Calculated properties

| Crystal | Symmetry | System | Theory | Result |
|---|---|---|---|---|
| Sc4TiIn5 | P4/mmm | (110) surface, 6.6 Å film | DFT-PBEsol | surface energy per unit area 1.17 J/m2 |
| trigonal dititanium carbide (Ti₂C) | P-3m1 | neutral point defect Tiᵢ, 27-atom cell, Ti-rich | PET-OMat-S (machine-learned potential) | formation energy E_f 3.51 eV |
| Nb3AsP2 | Fdd2 | (100) surface, 5.9 Å film | PET-OMat-S (machine-learned potential) | surface energy per unit area 1.98 J/m2 |
| B11 TiAu | P4/nmm | point defect Ni_Ti, 1 in 16 | DFT-r2SCAN | average DOS within approximately ±0.4 eV of the Fermi level 0.652 states/eV per atom |
| MnAg3S4 | I-42m | - | SevenNet-0 (machine-learned potential) | bulk elastic modulus 62 GPa |
| hexagonal Fr₃OI | P6₃/mmc | (10-10) surface, 21.1 Å film | DFT-HSE06 | calculated direct gap E_g,dir 2.369 eV |
| tetragonal Y₂NiAl₈ | P4/mmm | neutral point defect V_Y, 33-atom cell | DFT-r2SCAN | mean radial displacement of the defect's first coordination shell (positive outward) -0.108 Å; largest displacement of a host atom 0.147 Å |
| monoclinic Ni₂CuTe₂S₄ | Cm | - | DFT (LDA) | average DOS within approximately ±0.4 eV of the Fermi level 0.564 states/eV per atom |